DFT results

crystal & space group & functional & result \\
\hline
orthorhombic Ba2Pt9Al16 & Immm & r2SCAN meta-GGA & closest Pt–Al contact distance 2.50 Å; closest Ba–Al contact distance 3.39 Å \\
tetragonal MnSbO & P4/nmm & r²SCAN+rVV10 & elastic tensor component C11 182 GPa; elastic tensor component C12 79.0 GPa; elastic tensor component C13 48.1 GPa; elastic tensor component C33 44.3 GPa; elastic tensor component C44 11.8 GPa; elastic tensor component C66 74.7 GPa \\
rhombohedral CrPt2Sn4 & R-3m & r2SCAN meta-GGA & average Bader volume of Cr 14.2 Å³; average Bader volume of Pt 24.3 Å³; average Bader volume of Sn 22.2 Å³ \\
tetragonal Cu3InS4 & I-42m & HSE06 hybrid DFT & theoretical Eg 0.00 eV \\